Compound  Case  Functional  Remark  Result
SiO2 on 3C-SiC(001)  C atom (bonded to 4 Si at 1.85 to 1.89 Å; 1.8 Å into the 3C-SiC from the interface) in a stack  r2SCAN ΔSCF on HSE06 geometries  atoms' shifts narrowly missed their lab check; one small model of the interface  core-level C 1s binding-energy shift (relative to the mean line inside the 3C-SiC) 0.01 eV
amorphous multicomponent oxide with In, Ga and Zn cations in a mole ratio of 3:1:2  Ga atom (bonded to 4 O; 3.75 Å from the defect) at interstitial H (charge -1; as a hydroxyl; nearest metals In at 2.7 Å, In at 2.8 Å, In at 2.8 Å, Ga at 2.9 Å and Zn at 3.3 Å)  LAK on r2SCAN geometries  such values missed their lab check; a learned potential made the glass; it may ionize in a larger cell; metals trap two of the electrons, and in HSE06 such forms are almost never as stable as charge +1  ⁷¹Ga quadrupolar coupling constant C_Q 12.4 MHz